First-principles data

[r2SCAN+rVV10] Se3 Sn1 Zr1 (space group No. 62), (102) facet: E_surf = 0.27 J/m2
[DFT (r2SCAN)] Ga8 Gd7 O24 Tm1 (space group No. 8), (131̄) facet: E_surf = 1.51 J/m2
[r2SCAN+rVV10] orthorhombic InS (space group Pnnm): S vacancy formation energy E_vac at the surface = 1.94 eV
[DFT (r2SCAN)] Fe1 Ge5 Re2 (space group No. 118): mass per unit volume = 11.12 g cm⁻³, E_hull (compound itself excluded from the hull) = 138 meV per atom, cohesion energy = 4.77 eV atom⁻¹
[DFT (r2SCAN)] As3 Ca1 Sr1 Zn2 (space group No. 12): calculated band-gap energy = 0.51 eV
[r2SCAN+rVV10] ScSeS (space group P-1): enthalpy of formation = -1.73 eV atom⁻¹
[r2SCAN+rVV10] rhombohedral Sb₂Se₃, (0001) facet: E_surf = 0.16 J/m2
[r2SCAN+U with independent particles and HSE06's gap, at 589 nm] Al1 Fe1 O5 P1 (space group No. 14), gap: HSE06, wavelength: 589, thickness: 500: n at 589 nm (for ħω < direct Eg) = 1.63, birefringence Δn at 589 nm for a photon energy below the direct gap = 0.026
[DFT (r2SCAN)] Mn2 Si2 U1 (space group No. 139): energy cost of the most favourable interchange of two atoms of different species = 2.43 eV
[DFT (r2SCAN)] Br3 Rb1 Zn1 (space group No. 4): mass per unit volume = 3.39 g cm⁻³, E_hull (compound itself excluded from the hull) = 7 meV per atom, cohesion energy = 2.70 eV atom⁻¹
[DFT (r2SCAN)] La3 Si2 Zn3 (space group No. 63): total magnetic moment per atom = 0.00 μB per atom
[r2SCAN+rVV10] Ga1 Ni1 Y2 (space group No. 11), neutral Ga vacancy, gallium-rich environment: defect formation enthalpy ΔHf = 1.94 eV
[DFT (r2SCAN)] Li8BaPd4 (space group I4/mmm): bulk modulus B = 42 GPa
[r2SCAN+rVV10] Ba3 Hf1 O15 Ta4 (space group No. 7): G-modulus = 91 GPa, Young's modulus E = 232 GPa
[r2SCAN+U] orthorhombic VPO₄ (space group No. 63): bulk modulus B = 119 GPa
[r2SCANh] Ga2GeS (space group I-42d): total magnetic moment per atom = 0.00 μB per atom
[DFT (r2SCAN)] TiGa4C4 (space group P-3m1): total magnetic moment per atom = 0.00 μB per atom
[DD-RSH-CAM with spin-orbit coupling] Be1 Hg3 Te4 (space group No. 215): calculated band-gap energy = 0.81 eV
[DFT (r2SCAN)] ZrSn2O6 (space group Pbcn): mass per unit volume = 6.48 g cm⁻³, E_hull (compound itself excluded from the hull) = 31 meV per atom, cohesion energy = 5.71 eV atom⁻¹
[r2SCAN+rVV10] C1 F1 La1 N2 (space group No. 63), (011) facet: E_surf = 1.00 J/m2
[DFT (PBEsol)] As1 Cu1 O4 (space group No. 15): mass per unit volume = 4.13 g cm⁻³, E_hull (compound itself excluded from the hull) = 38 meV per atom
[DFT (r2SCAN)] Al1 Ge1 (space group No. 2), As interstitial: binding energy Eb of one inserted As atom = -1.59 eV, relaxation volume Ω_rel of an interstitial arsenic atom = 19.7 Å3, change in total magnetization of the cell upon insertion of one As atom = 0.00 μB
[r2SCAN+rVV10] KLi2PTe4 (space group I-42m): calculated smallest direct band-gap energy Eg,dir = 0.32 eV
[r2SCAN+U] ilmenite-type MgGeO₃ (space group No. 148): mass per unit volume = 4.96 g cm⁻³, E_hull (compound itself excluded from the hull) = 9 meV per atom; vs measured: density = 4.97 g/cm³ (ilmenite)
[DFT (r2SCAN)] Ba1 Co1 O2 (space group No. 63), (131) facet: E_surf = 0.81 J/m2
[DFT (PBEsol)] Cr7 Nb6 (space group No. 166): atomic volume = 14.3 Å³ per atom
[derived from HSE06, and from the study of doping limits (r2SCAN, against HSE06's band edges)] Lu2 Mo1 O6 (space group No. 15): energy span from the hole-doping limit to the electron-doping limit = 1.85 eV
[DFT (r2SCAN)] Li1 Pd1 Si1 (space group No. 194): enthalpy of formation = -0.53 eV atom⁻¹
[DFT (r2SCAN)] FeZn7 (space group Pm-3): maximum magnetic moment on an individual atom = 2.85 μB, saturation magnetic polarisation Js = 0.00 T, abs((N_↑ − N_↓)/(N_↑ + N_↓)) at EF = 0.00 %, energy by which FM order is favored over the best competing order = -27 meV per magnetic atom
[r2SCAN+rVV10] Al1 Cd1 S1 Sb1 (space group No. 29), neutral S vacancy, sulfur-rich environment: defect formation enthalpy ΔHf = 3.38 eV
[DFT (r2SCAN)] Fe2Co13 (space group C2/m), (010) surface (remark: on (010), nearest to Co and Fe): dissociative adsorption barrier of gas-phase H₂O (r2SCAN) = 0.20 eV, r2SCAN E_act for H₂O_ads dissociation = 0.78 eV, energy of the H₂O dissociation transition state with the r2SCAN functional = 0.2 eV, final-state energy for H₂O dissociation onto adjacent sites (r2SCAN) = -1.14 eV
[DFT (r2SCAN)] In1 Pd1 Sc2 (space group No. 225), (111) facet: work function φ = 3.39 eV